Simulation summary

| Crystal | Space group | Case | expt. | Method | Formation energy [eV per atom] |
|---|---|---|---|---|---|
| KHgPb | P63/mmc | - | - | DFT-r2SCAN | -0.20 |
| potassium hexafluorogermanate | No. 164 | - | formation enthalpy = -2603 kJ/mol (298 K) | DFT-r2SCAN | -3.00 |
| KLaBi2O6 | No. 146 | - | - | DFT-r2SCAN | -1.86 |
| NaSiBO4 | No. 173 | - | - | r2SCAN+rVV10 | -2.76 |
| La2GeMoO8 | No. 82 | - | - | DFT-r2SCAN | -2.87 |
| ZnBe4S5 | No. 8 | - | - | DFT-r2SCAN | -1.16 |
| La3Th2 | No. 166 | - | - | r2SCAN+rVV10 | 0.03 |
| Li2LaAg | Cmcm | - | - | DFT-r2SCAN | -0.10 |
| RbAlS8 | No. 82 | - | - | r2SCAN+rVV10 | -0.46 |
| NaAlS2 | I-42d | - | - | r2SCAN+rVV10 | -1.41 |
| BaB2O2(OH)2 | No. 12 | - | - | DFT-r2SCAN | -1.97 |
| NiRuBeSi | No. 216 | - | - | DFT-r2SCAN | -0.56 |
| NbOs | No. 123 | - | - | DFT-PBEsol | -0.11 |
| Ta3Ru4Rh2B6 | No. 1 | - | - | DFT-r2SCAN | -0.57 |
| Mg2HfTl | No. 123 | - | - | DFT-r2SCAN | -0.02 |
| Rb3V3O6(BO3)2 | No. 157 | - | - | DFT-r2SCAN | -2.48 |
| Zr3CN2 | I4/mmm | - | - | DFT-r2SCAN | -1.67 |
| bismuth bromide | No. 167 | - | BiBr3 (P21/c): formation enthalpy = -276.1 kJ/mol (298 K) | HSE06+D3 | -0.73 |
| LiTe2 | No. 164 | - | - | r2SCAN+rVV10 | -0.27 |
| Rb2GeBr6 | No. 225 | - | - | DFT-r2SCAN | -1.25 |
| W3NiP4 | No. 160 | treated as non-magnetic | - | DFT-r2SCAN | -0.37 |
| Sb2PoTe2 | No. 166 | - | - | r2SCAN+rVV10 | -0.08 |
| LiZn3BO5 | No. 1 | - | - | DFT-r2SCAN | -1.95 |
| CsVO2(SeO3) | No. 4 | - | - | DFT-r2SCAN | -1.90 |
| K3AlSb2 | No. 72 | - | - | r2SCAN+rVV10 | -0.56 |
| lead bromochloride | No. 129 | - | - | DFT-r2SCAN | -1.20 |
| HfTc2Si | Fm-3m | - | - | DFT-r2SCAN | -0.44 |
| K3Ta(O2)4 | I-42m | - | - | DFT-r2SCAN | -1.57 |
| BaBC3N3(CN) | No. 12 | - | - | DFT-r2SCAN | -0.11 |
| TaOs2Zn | No. 225 | - | - | DFT-r2SCAN | -0.20 |
| Na2LiAs | No. 194 | - | - | DFT-r2SCAN | -0.65 |
| Zr2Hg | No. 139 | - | - | DFT-r2SCAN | -0.20 |